Relaxed structures from a DFT study of Si on P's site at the perfect screw dislocation in GaP (F-43m)

They can include metastable forms and reference structures, such as a clean host or a free molecule. Learned potentials proposed many of the starting structures, and made any amorphous part.

The defect in the dipole's cell (Ga288P287Si, net moment 1 μB), relaxed in r2SCAN:
576
Lattice="20.4179 -18.8984 1.9269 19.8643 18.8984 -1.9277 0 0 15.4207" pbc="T T T"
Ga 28.945 9.836 -0.938
P 13.309 8.988 -0.717
P 26.706 9.094 -0.729
Ga 13.306 6.628 -0.647
Ga 15.533 9.79 -0.573
Ga 24.45 13.034 -0.574
P 17.797 5.89 -0.482
P 24.486 5.94 -0.542
Ga 20.019 6.697 -0.467
P 20.008 9.058 -0.508
Ga 22.234 9.864 -0.546
P 15.53 12.151 -0.54
P 22.224 12.227 -0.488
Ga 17.751 12.959 -0.454
Ga 17.827 3.532 -0.342
P 17.73 15.318 -0.311
Ga 19.942 16.137 -0.284
Ga 39.157 0.388 0.024
P 19.873 18.492 -0.028
Ga 5.564 0.459 0.097
Ga 28.857 0.517 0.286
P 24.703 -3.516 0.375
Ga 13.575 -2.841 0.367
P 5.476 2.806 0.37
Ga 34.587 3.471 0.413
Ga 26.929 -2.702 0.461
P 32.369 2.632 0.576
Ga 7.701 3.555 0.608
Ga 11.349 -6.053 0.742
P 11.393 -3.734 0.661
P 7.701 5.926 0.711
P 29.222 -6.677 0.812
Ga 30.08 6.686 0.868
P 9.939 9.036 0.95
P 30.083 9.05 0.943
Ga 9.933 6.671 1.028
P 9.088 -6.701 1.072
Ga 31.443 -5.911 1.161
Ga 27.836 3.673 1.245
P 27.827 6.003 1.168
Ga 12.18 9.78 1.168
Ga 25.59 9.883 1.238
P 31.426 -3.524 1.26
P 12.239 2.68 1.294
P 14.439 5.859 1.325
P 25.59 12.25 1.308
Ga 16.665 6.658 1.423
Ga 23.367 6.726 1.392
P 16.656 9.02 1.372
P 23.36 9.088 1.365
Ga 18.881 9.825 1.42
Ga 14.405 12.931 1.377
P 4.554 -3.5 1.519
Ga 33.668 -2.809 1.53
Ga 6.766 -2.663 1.451
P 10.303 -0.552 1.502
P 25.631 2.796 1.521
Ga 14.455 3.496 1.469
P 21.143 5.919 1.468
P 18.869 12.186 1.469
Ga 21.091 12.994 1.464
P 18.95 2.742 1.621
Ga 21.165 3.558 1.605
P 21.058 15.352 1.617
P 33.534 -0.458 1.84
Ga 12.442 0.355 1.845
Ga 25.584 0.425 1.829
P 16.823 -0.433 1.948
P 23.404 -0.381 1.911
Ga 2.2 0.421 1.926
Ga 19.028 0.389 1.896
Ga 35.776 0.359 1.934
P 6.687 -0.324 2.005
P 19.227 -16.155 2.202
Ga 21.441 -15.336 2.217
P 21.334 -3.548 2.201
Ga 16.884 -2.79 2.188
Ga 23.548 -2.728 2.239
P 19.145 -6.716 2.349
P 14.671 -3.603 2.314
P 35.732 2.707 2.293
Ga 4.362 3.586 2.31
P 21.417 -12.977 2.351
Ga 16.937 -12.249 2.395
Ga 23.639 -12.172 2.424
P 16.931 -9.885 2.446
Ga 19.156 -9.078 2.397
Ga 14.682 -5.962 2.443
Ga 21.367 -5.906 2.353
P 14.71 -13.057 2.491
P 23.636 -9.809 2.452
P 25.865 -6.64 2.509
P 28.128 -3.483 2.522
Ga 10.196 -2.8 2.498
Ga 25.862 -9.002 2.581
P 8.826 2.885 2.622
Ga 31.221 3.498 2.629
Ga 12.458 -9.107 2.653
P 12.46 -6.751 2.667
Ga 28.105 -5.859 2.683
P 31.222 5.869 2.726
Ga 8.745 0.564 2.896
Ga 28.873 0.574 2.875
Ga 28.95 9.855 2.92
P 11.08 5.87 3.022
P 32.602 -6.764 3.081
Ga 7.964 -5.862 3.059
P 28.966 2.895 3.134
Ga 11.079 3.498 3.12
Ga 26.709 6.743 3.143
P 13.3 9.014 3.145
P 26.712 9.102 3.14
P 7.987 -3.485 3.219
Ga 30.339 -2.801 3.247
Ga 13.309 6.648 3.213
P 24.485 5.949 3.316
P 20.006 9.051 3.346
Ga 15.53 9.799 3.284
Ga 22.232 9.857 3.309
P 15.522 12.16 3.319
Ga 24.449 13.025 3.276
P 34.815 -3.608 3.435
Ga 24.504 3.589 3.435
P 17.791 5.879 3.373
Ga 20.015 6.689 3.387
P 22.223 12.218 3.365
Ga 17.745 12.965 3.404
Ga 3.407 -2.725 3.505
P 15.591 2.704 3.456
Ga 17.814 3.517 3.515
Ga 37.027 -2.792 3.558
P 22.289 2.778 3.55
P 17.715 15.325 3.55
Ga 19.93 16.142 3.577
P 26.818 -0.325 3.747
P 3.267 -0.379 3.835
P 20.144 -0.406 3.845
P 36.968 -0.435 3.8
Ga 15.632 0.358 3.818
Ga 22.333 0.422 3.816
Ga 39.172 0.387 3.848
P 19.849 18.497 3.84
P 13.384 -0.457 3.919
Ga 5.447 0.426 3.918
Ga 32.584 0.353 3.905
P 22.566 -16.123 4.122
P 18.006 -3.581 4.128
Ga 20.216 -2.761 4.1
Ga 18.09 -15.38 4.16
P 24.692 -3.501 4.225
Ga 13.524 -2.807 4.222
P 30.444 -0.552 4.245
P 5.487 2.797 4.227
P 18.067 -13.018 4.301
Ga 20.29 -12.207 4.286
P 20.282 -9.844 4.326
P 22.498 -6.674 4.305
Ga 18.028 -5.94 4.271
Ga 26.906 -2.665 4.291
Ga 34.597 3.495 4.282
P 24.76 -12.954 4.357
Ga 15.813 -9.108 4.389
Ga 22.507 -9.037 4.363
P 15.809 -6.748 4.356
Ga 24.724 -5.865 4.392
Ga 13.591 -12.267 4.462
Ga 26.984 -12.168 4.527
P 13.591 -9.909 4.531
P 26.984 -9.81 4.532
P 11.278 -3.507 4.497
P 32.382 2.68 4.454
Ga 7.69 3.672 4.504
Ga 11.299 -5.903 4.591
P 7.685 6.002 4.58
P 29.229 -6.702 4.669
Ga 30.075 6.673 4.715
Ga 29.22 -9.062 4.751
P 9.941 9.046 4.806
P 30.08 9.04 4.792
P 9.081 -6.674 4.934
Ga 9.938 6.683 4.882
Ga 31.489 -6.054 5.001
P 27.84 5.937 5.034
P 31.533 -3.736 5.084
Ga 27.837 3.57 5.134
Ga 12.178 9.789 5.054
Ga 25.58 9.888 5.094
P 12.226 2.632 5.18
P 14.434 5.84 5.179
P 16.656 9.015 5.224
P 23.356 9.084 5.223
P 25.575 12.246 5.169
Ga 14.402 12.931 5.247
Ga 6.786 -2.699 5.279
Ga 14.448 3.471 5.334
P 21.14 5.919 5.324
Ga 16.661 6.651 5.278
Ga 23.362 6.723 5.251
Ga 18.882 9.823 5.274
P 18.874 12.186 5.32
Ga 21.097 12.997 5.316
P 4.562 -3.515 5.368
Ga 33.716 -2.844 5.381
P 25.616 2.807 5.374
Ga 8.716 0.522 5.513
P 18.95 2.742 5.474
Ga 21.166 3.56 5.458
P 21.07 15.358 5.465
Ga 25.688 0.458 5.643
P 33.781 -0.488 5.704
P 16.819 -0.44 5.746
Ga 19.015 0.387 5.723
P 6.579 -0.373 5.793
P 23.475 -0.367 5.758
Ga 2.193 0.42 5.812
Ga 35.933 0.362 5.79
Ga 12.353 0.319 5.915
Ga 16.877 -2.794 6.029
P 19.227 -16.158 6.052
Ga 21.44 -15.343 6.067
P 14.665 -3.611 6.138
P 21.34 -3.541 6.061
Ga 23.553 -2.717 6.097
P 35.758 2.704 6.143
Ga 4.358 3.584 6.15
P 21.417 -12.983 6.204
P 19.148 -6.711 6.209
Ga 21.371 -5.902 6.211
Ga 16.942 -12.24 6.253
Ga 23.639 -12.176 6.278
P 16.934 -9.878 6.306
P 23.631 -9.816 6.305
Ga 19.158 -9.073 6.255
Ga 14.68 -5.971 6.283
P 28.085 -3.518 6.343
P 14.717 -13.041 6.356
Ga 25.859 -9.026 6.431
P 25.851 -6.664 6.357
P 8.822 2.761 6.412
Ga 12.454 -9.113 6.474
P 12.452 -6.753 6.463
Ga 28.082 -5.882 6.525
P 30.437 -0.577 6.546
Ga 31.186 3.501 6.504
Ga 10.196 -2.894 6.567
P 31.207 5.871 6.584
Ga 28.946 9.838 6.773
Ga 7.944 -5.874 6.928
Ga 30.334 -2.904 6.89
P 10.291 -0.569 6.909
Ga 11.04 3.499 6.95
P 11.066 5.866 6.873
P 32.593 -6.752 6.991
P 28.961 2.768 7.03
Ga 26.705 6.745 6.975
P 13.31 8.986 6.997
P 26.706 9.098 6.986
P 7.948 -3.512 7.106
Ga 13.306 6.627 7.066
Ga 15.534 9.789 7.139
Ga 24.451 13.034 7.138
P 17.798 5.889 7.229
P 24.486 5.944 7.171
Ga 20.02 6.697 7.245
P 20.009 9.058 7.203
Ga 22.234 9.864 7.165
P 15.532 12.149 7.173
P 22.224 12.227 7.224
P 34.801 -3.61 7.326
P 15.616 2.71 7.317
Ga 24.504 3.584 7.307
Ga 17.752 12.958 7.258
Ga 37.014 -2.794 7.43
Ga 3.421 -2.717 7.354
P 22.286 2.776 7.406
Ga 17.827 3.531 7.37
P 17.73 15.317 7.401
Ga 19.942 16.137 7.427
P 26.705 -0.385 7.644
Ga 32.501 0.314 7.551
Ga 22.332 0.42 7.646
P 3.348 -0.367 7.695
P 20.123 -0.402 7.692
P 36.964 -0.441 7.713
Ga 15.791 0.367 7.67
Ga 39.158 0.385 7.733
P 19.872 18.492 7.683
P 13.641 -0.484 7.756
Ga 5.565 0.459 7.808
Ga 28.838 0.523 7.89
P 22.559 -16.122 7.98
Ga 18.103 -15.371 8.015
P 17.991 -3.574 7.982
Ga 20.206 -2.757 7.952
Ga 20.294 -12.207 8.14
Ga 18.02 -5.935 8.125
P 24.688 -3.522 8.078
Ga 13.576 -2.841 8.078
P 5.476 2.806 8.081
Ga 34.588 3.47 8.122
P 18.073 -13.014 8.155
P 24.761 -12.954 8.215
P 20.283 -9.847 8.181
Ga 15.804 -9.103 8.246
Ga 22.507 -9.042 8.219
P 15.797 -6.739 8.212
P 22.495 -6.682 8.16
Ga 24.719 -5.881 8.246
Ga 26.909 -2.716 8.163
Ga 13.578 -12.253 8.32
P 32.366 2.631 8.278
Ga 7.701 3.555 8.319
Ga 26.981 -12.15 8.411
P 13.572 -9.884 8.387
P 26.984 -9.795 8.4
P 11.394 -3.733 8.372
P 7.701 5.926 8.422
P 29.219 -6.683 8.519
Ga 11.349 -6.052 8.452
Ga 29.226 -9.051 8.609
Ga 30.084 6.687 8.577
Ga 9.933 6.672 8.739
P 9.938 9.038 8.66
P 30.084 9.05 8.653
P 9.089 -6.7 8.783
Ga 31.437 -5.907 8.861
Ga 27.845 3.666 8.949
P 27.833 5.999 8.881
Ga 12.177 9.787 8.877
P 31.406 -3.517 8.96
P 12.239 2.68 9.005
P 14.44 5.859 9.037
Ga 25.591 9.883 8.952
P 25.591 12.25 9.02
Ga 16.665 6.658 9.134
Ga 23.367 6.726 9.106
P 16.657 9.02 9.084
P 23.361 9.088 9.077
Ga 18.881 9.825 9.132
Ga 14.403 12.939 9.085
P 4.555 -3.5 9.231
Ga 33.653 -2.799 9.241
Ga 6.767 -2.663 9.162
P 10.303 -0.552 9.213
P 25.638 2.796 9.232
Ga 14.454 3.496 9.181
P 21.144 5.919 9.18
P 18.87 12.186 9.18
Ga 21.091 12.994 9.175
P 18.952 2.742 9.333
Ga 21.167 3.558 9.318
P 21.058 15.353 9.327
P 33.531 -0.45 9.546
Ga 25.597 0.427 9.528
P 23.413 -0.382 9.623
Ga 2.198 0.421 9.637
Ga 12.441 0.355 9.556
Ga 19.03 0.389 9.611
Ga 35.772 0.359 9.638
P 16.824 -0.433 9.66
P 6.687 -0.324 9.716
P 19.226 -16.157 9.912
Ga 21.44 -15.339 9.927
P 21.333 -3.548 9.911
Ga 16.886 -2.79 9.9
P 14.673 -3.603 10.025
Ga 23.548 -2.731 9.95
P 35.73 2.708 10.003
Ga 4.362 3.585 10.021
P 21.414 -12.98 10.061
Ga 16.937 -12.25 10.105
Ga 23.636 -12.177 10.134
Ga 19.155 -9.078 10.107
P 19.144 -6.716 10.059
Ga 21.366 -5.907 10.064
P 14.709 -13.057 10.2
P 16.93 -9.886 10.155
P 23.63 -9.816 10.162
P 25.849 -6.656 10.218
Ga 14.683 -5.962 10.153
P 28.083 -3.521 10.21
Ga 10.196 -2.8 10.209
Ga 25.854 -9.014 10.291
P 8.826 2.886 10.333
Ga 31.227 3.497 10.337
Ga 12.459 -9.107 10.363
P 12.46 -6.751 10.377
Ga 28.085 -5.886 10.388
P 31.224 5.868 10.435
Ga 28.89 0.545 10.464
Ga 8.745 0.565 10.606
Ga 28.951 9.853 10.631
P 11.079 5.872 10.732
P 32.598 -6.752 10.787
Ga 7.964 -5.862 10.771
P 28.98 2.859 10.838
Ga 11.078 3.5 10.831
P 7.987 -3.485 10.93
Ga 30.262 -2.786 10.91
Ga 13.308 6.652 10.923
Ga 26.714 6.734 10.858
P 13.299 9.02 10.853
P 26.714 9.096 10.851
P 24.488 5.946 11.027
Ga 15.53 9.802 10.994
Ga 22.231 9.858 11.02
P 15.52 12.164 11.027
Ga 24.448 13.026 10.987
P 34.809 -3.601 11.143
Ga 24.511 3.585 11.149
P 17.791 5.878 11.084
Ga 20.014 6.69 11.098
P 20.006 9.051 11.057
P 22.223 12.219 11.076
Ga 17.744 12.967 11.114
Ga 3.407 -2.724 11.216
P 15.591 2.703 11.166
Ga 17.814 3.517 11.226
Ga 37.022 -2.789 11.266
P 22.294 2.776 11.262
P 17.715 15.328 11.258
Ga 19.929 16.144 11.286
P 26.841 -0.336 11.449
P 3.266 -0.378 11.546
P 36.961 -0.432 11.51
Ga 15.631 0.357 11.529
Ga 22.347 0.422 11.531
P 19.846 18.499 11.55
P 13.384 -0.458 11.629
P 20.154 -0.405 11.558
Ga 5.447 0.427 11.629
Ga 32.55 0.38 11.611
Ga 39.167 0.388 11.558
P 22.565 -16.123 11.832
P 18.008 -3.58 11.84
Ga 20.22 -2.761 11.812
Ga 18.088 -15.38 11.869
P 24.689 -3.505 11.937
Ga 13.524 -2.808 11.932
P 5.488 2.798 11.938
P 18.066 -13.017 12.012
Ga 20.29 -12.207 11.996
P 20.281 -9.845 12.037
P 22.496 -6.675 12.016
Ga 18.03 -5.939 11.982
Ga 26.905 -2.678 11.998
Si 30.424 -0.572 12.013
Ga 34.606 3.512 11.994
P 24.76 -12.954 12.067
Ga 15.815 -9.107 12.1
Ga 22.506 -9.038 12.074
P 15.81 -6.747 12.066
Ga 24.722 -5.869 12.104
Ga 13.593 -12.266 12.172
Ga 26.985 -12.167 12.238
P 13.592 -9.909 12.241
P 26.984 -9.809 12.242
P 11.278 -3.508 12.208
P 32.398 2.705 12.171
Ga 7.691 3.673 12.215
Ga 11.3 -5.904 12.301
P 7.685 6.003 12.291
P 29.227 -6.697 12.377
Ga 30.077 6.668 12.427
Ga 29.221 -9.058 12.462
P 30.08 9.036 12.502
P 9.941 9.05 12.518
P 9.081 -6.676 12.644
Ga 9.938 6.686 12.593
Ga 31.486 -6.032 12.703
P 27.848 5.915 12.743
P 31.526 -3.703 12.781
Ga 12.177 9.797 12.76
Ga 25.58 9.887 12.803
P 12.226 2.632 12.889
Ga 27.853 3.54 12.853
P 14.433 5.841 12.887
P 16.655 9.016 12.933
P 23.356 9.083 12.932
P 25.575 12.245 12.878
Ga 6.786 -2.699 12.99
Ga 14.447 3.471 13.043
P 21.139 5.919 13.034
Ga 16.66 6.652 12.987
Ga 23.362 6.721 12.961
Ga 18.881 9.824 12.984
P 18.873 12.187 13.029
Ga 14.402 12.938 12.953
Ga 21.096 12.998 13.026
P 4.561 -3.514 13.078
Ga 33.71 -2.824 13.085
P 25.624 2.801 13.087
Ga 8.716 0.522 13.224
P 18.95 2.742 13.183
Ga 21.166 3.56 13.167
P 21.069 15.359 13.174
P 33.773 -0.469 13.415
Ga 19.017 0.386 13.432
Ga 25.722 0.455 13.36
P 6.579 -0.373 13.503
P 16.82 -0.44 13.455
P 23.498 -0.368 13.472
Ga 2.19 0.421 13.523
Ga 35.925 0.367 13.501
Ga 12.352 0.319 13.624
Ga 16.877 -2.794 13.739
P 19.225 -16.157 13.762
Ga 21.44 -15.343 13.777
P 14.666 -3.612 13.848
P 21.346 -3.538 13.775
Ga 23.561 -2.717 13.814
P 21.417 -12.982 13.914
P 19.151 -6.708 13.92
Ga 21.374 -5.899 13.923
P 35.76 2.71 13.855
Ga 4.358 3.585 13.86
Ga 16.947 -12.232 13.964
Ga 23.64 -12.175 13.989
P 16.938 -9.872 14.017
P 23.632 -9.815 14.016
Ga 19.161 -9.069 13.966
Ga 14.68 -5.971 13.994
P 14.725 -13.027 14.068
Ga 25.86 -9.024 14.141
P 25.853 -6.662 14.069
P 28.092 -3.515 14.055
P 8.822 2.762 14.123
Ga 12.454 -9.114 14.185
P 12.452 -6.754 14.173
Ga 28.084 -5.876 14.236
Ga 31.188 3.502 14.224
Ga 10.195 -2.894 14.277
P 30.43 -0.573 14.347
P 31.209 5.872 14.299
Ga 7.944 -5.875 14.638
Ga 30.342 -2.895 14.62
P 10.29 -0.569 14.619
P 11.066 5.866 14.582
P 32.591 -6.739 14.697
Ga 11.04 3.5 14.66
Ga 26.706 6.74 14.68
P 7.947 -3.512 14.816
P 28.969 2.754 14.766
P 34.805 -3.601 15.027
P 15.616 2.71 15.026
Ga 24.503 3.579 15.018
Ga 37.017 -2.79 15.137
Ga 3.42 -2.716 15.064
P 22.284 2.775 15.113
Ga 32.489 0.31 15.276
P 3.348 -0.366 15.404
P 20.125 -0.401 15.398
P 26.722 -0.375 15.382
P 36.962 -0.437 15.425
Ga 15.791 0.367 15.378
Ga 22.336 0.419 15.353
P 13.64 -0.485 15.465
P 22.559 -16.12 15.691
Ga 18.105 -15.368 15.726
P 17.992 -3.573 15.692
Ga 20.206 -2.756 15.663
Ga 18.02 -5.934 15.836
P 18.076 -13.01 15.866
P 24.762 -12.952 15.925
Ga 20.297 -12.204 15.85
P 20.286 -9.844 15.892
Ga 22.51 -9.039 15.93
P 15.797 -6.738 15.923
P 22.5 -6.678 15.872
Ga 13.58 -12.25 16.032
Ga 15.805 -9.101 15.957
Ga 24.726 -5.875 15.959
Ga 26.981 -12.148 16.123
P 13.573 -9.882 16.098
P 26.985 -9.792 16.111
Ga 29.227 -9.046 16.322
